Simulation summary

When a neutral titanium monovacancy (site 2 of 2) in NbO$_8$Ti$_3$ (space group Cmmm) (24 atoms per supercell) is calculated with r2SCAN, the mean outward shift of the defect site's first shell of neighbours is 0.135 Å and the largest shift of a host atom is 0.186 Å.

We ran PBE+D3(BJ) on a neutral bismuth monovacancy (site 2 of 3) in nevskite (bismuth monoselenide) (36 atoms per supercell) and found that its mean outward shift of the defect site's first shell of neighbours is 0.072 Å and its largest shift of a host atom is 0.261 Å.

We ran PBE on a neutral lanthanum monovacancy (6-fold site) in La$_4$O$_{12}$Ti$_3$ (space group R$\bar{3}$) (38 atoms per supercell) and found that its mean outward shift of the defect site's first shell of neighbours is 0.227 Å and its largest shift of a host atom is 0.392 Å.

When a neutral S vacancy in Co3S4 (space group I41/amd) (28-atom cell) is calculated with PBEsol, the mean outward shift of the defect site's first shell of neighbours is 0.132 Å and the largest shift of a host atom is 0.202 Å.

We ran PBE on neutral antisite tin on the manganese sublattice in ilmenite-type manganese metastannate (40 atoms per supercell) and found that its mean outward shift of the defect site's first shell of neighbours is 0.111 Å and its largest shift of a host atom is 0.194 Å.

We ran PBEsol on neutral antisite gallium on the arsenic sublattice in AsBi$_2$Ga$_3$ (space group Cm) (30 atoms per supercell) and found that its mean outward shift of the defect site's first shell of neighbours is -0.029 Å and its largest shift of a host atom is 0.117 Å.

When a neutral Ge-on-Sn antisite in Ge2Sn (space group P-3m1) (24-atom cell) is calculated with PBE, the mean outward shift of the defect site's first shell of neighbours is -0.125 Å and the largest shift of a host atom is 0.154 Å.

We ran r2SCAN on a neutral carbon monovacancy (next to 4 Hf and 2 Ta) in C$_5$Hf$_4$Ta (space group I4/m) (30 atoms per supercell) and found that its mean outward shift of the defect site's first shell of neighbours is 0.101 Å and its largest shift of a host atom is 0.178 Å.

We ran PBE+D3(BJ) on a neutral sulfur monovacancy (next to 3 In) in ordered In$_{0.75}$Ga$_{0.25}$Se$_{0.5}$S$_{0.5}$ (space group P3m1) (32 atoms per supercell) and found that its mean outward shift of the defect site's first shell of neighbours is -0.239 Å and its largest shift of a host atom is 0.240 Å.

When a neutral Te vacancy (next to 3 W) in NbWTe4 (space group P-6m2) (24-atom cell) is calculated with rev-vdW-DF2, the mean outward shift of the defect site's first shell of neighbours is -0.183 Å and the largest shift of a host atom is 0.238 Å.

We ran PBEsol on a neutral calcium monovacancy in Ag$_3$AsCa$_3$P$_2$ (space group P3) (27 atoms per supercell) and found that its mean outward shift of the defect site's first shell of neighbours is -0.039 Å and its largest shift of a host atom is 0.107 Å.

When a neutral N vacancy (next to 1 Al and 3 B) in AlBN2 (space group R3m) (28-atom cell) is calculated with PBE, the mean outward shift of the defect site's first shell of neighbours is 0.231 Å and the largest shift of a host atom is 0.618 Å.

When a neutral Ga vacancy (next to 3 As and 1 P) in CuPt-ordered Ga2PAs (space group R3m) (28-atom cell) is calculated with PBE, the mean outward shift of the defect site's first shell of neighbours is -0.268 Å and the largest shift of a host atom is 0.330 Å.

We ran PBE on a neutral Fe-on-Co antisite in FeCoSi4 (space group R-3m) (24-atom cell) and found that its mean outward shift of the defect site's first shell of neighbours is -0.001 Å and its largest shift of a host atom is 0.004 Å.

When a neutral titanium monovacancy in Al$_2$NbRu$_4$Ti (space group R$\bar{3}$m) (32 atoms per supercell) is calculated with r2SCAN, the mean outward shift of the defect site's first shell of neighbours is -0.031 Å and the largest shift of a host atom is 0.032 Å.

When a neutral cadmium monovacancy (next to 4 Au, 4 Cd and 4 Ni) in Au$_2$Cd$_3$Ni$_3$ (space group Pmmm) (32 atoms per supercell) is calculated with PBE, the mean outward shift of the defect site's first shell of neighbours is -0.065 Å and the largest shift of a host atom is 0.213 Å.

We ran PBE on a neutral oxygen monovacancy in rutile-type silica (24-atom supercell at -3.6% (001) epitaxial strain) and found that its mean outward shift of the defect site's first shell of neighbours is -0.088 Å and its largest shift of a host atom is 0.154 Å.

When a neutral Sn-on-S antisite in Sn3SSe2 (space group P-3m1) (24-atom cell) is calculated with PBEsol, the mean outward shift of the defect site's first shell of neighbours is 0.038 Å and the largest shift of a host atom is 0.102 Å.

We ran PBEsol on a neutral manganese monovacancy in manganese sulfide (space group R$\bar{3}$m) (28 atoms per supercell) and found that its mean outward shift of the defect site's first shell of neighbours is 0.109 Å and its largest shift of a host atom is 0.140 Å.

When a neutral platinum monovacancy in IrPtSi$_2$ (space group P2$_1$/m) (32 atoms per supercell) is calculated with PBE, the mean outward shift of the defect site's first shell of neighbours is -0.045 Å and the largest shift of a host atom is 0.114 Å.

When a neutral oxygen monovacancy (site 3 of 4) in mullite-type Al$_4$Bi$_2$O$_9$ (30 atoms per supercell) is calculated with PBE, the mean outward shift of the defect site's first shell of neighbours is -0.037 Å and the largest shift of a host atom is 0.421 Å.

We ran r2SCAN on a neutral carbon monovacancy in CNTi$_2$ (space group R$\bar{3}$m) (28 atoms per supercell) and found that its mean outward shift of the defect site's first shell of neighbours is 0.110 Å and its largest shift of a host atom is 0.114 Å.

When a neutral indium monovacancy (site 2 of 2) in GaIn$_2$O$_6$Sc (space group R3) (40 atoms per supercell) is calculated with PBEsol, the mean outward shift of the defect site's first shell of neighbours is 0.170 Å and the largest shift of a host atom is 0.284 Å.

We ran r2SCAN on a neutral phosphorus monovacancy (site 2 of 6) in AlGa$_2$In$_3$P$_6$ (space group P3m1) (36 atoms per supercell) and found that its mean outward shift of the defect site's first shell of neighbours is -0.254 Å and its largest shift of a host atom is 0.376 Å.